GaP, complex formed by a gallium-site vacancy and substitutional silicon on the gallium site, charge +1, spin 3/2, about Cs symmetry, nucleus: P with 3 Ga at 2.34 to 2.37 Å, 3.92 Å from the atom with the most spin, mean of 2 alike by HSE06 hybrid DFT (remark: the ground state is unsure; the isotropic part lacks core polarization) => isotropic ³¹P hyperfine coupling a 134 MHz, axial ³¹P hyperfine coupling b (A∥ = a + 2b) 68.1 MHz
alpha-quartz SiO$_{2}$, complex formed by substitutional sulfur on the oxygen site and substitutional phosphorus on the silicon site, charge 0, spin 1/2, about C1 symmetry, nucleus: P with 3 O at 1.59 to 1.63 Å and 1 S at 2.23 Å, part of the defect and with the most spin by DD-PBE0 on HSE06 geometries (remark: this charge is never the stable one; the isotropic part lacks core polarization) => isotropic ³¹P hyperfine coupling a 2800 MHz, axial ³¹P hyperfine coupling b (A∥ = a + 2b) 120 MHz